{"formula": "a-InGaZnO4 at a low density of 5.53 g/cm³", "case": "O vacancy holding one H (charge 0; as H on metal; the missing O was bonded to 2 In, 1 Ga and 1 Zn; nearest metals Ga at 1.8 Å, In at 2.0 Å, In at 2.5 Å, Zn at 2.6 Å and In at 3.2 Å)", "xc": "LAK on r2SCAN geometries", "remark": "not checked against measurements; a learned potential made the glass; this form is never the stable one in HSE06", "standard deviation of the whole ESR pattern from In, Ga and H hyperfine splittings [mT]": 450.9, "standard deviation of the whole ESR pattern from In, Ga and H hyperfine splittings (without the nucleus that adds most) [mT]": 11.2, "participation ratio of the spin (as a share of a cell of about 170 atoms)": 0.039}
{"formula": "amorphous mixed oxide of indium, gallium and zinc in the atomic proportions 2:3:1", "case": "O vacancy with one H 2.3 Å away (charge 0; as H on metal; the missing O was bonded to 2 Ga and 1 Zn; the metals nearest to the vacant site are Ga at 1.6 Å, Zn at 2.6 Å, Ga at 2.9 Å, Zn at 3.4 Å and Ga at 3.4 Å)", "xc": "r²SCAN", "remark": "not checked against measurements; a learned potential made the glass; this form is never the stable one in HSE06", "standard deviation of the whole ESR pattern from In, Ga and H hyperfine splittings [mT]": 139.0, "standard deviation of the whole ESR pattern from In, Ga and H hyperfine splittings (without the nucleus that adds most) [mT]": 31.4, "participation ratio of the spin (as a share of a cell of about 170 atoms)": 0.020}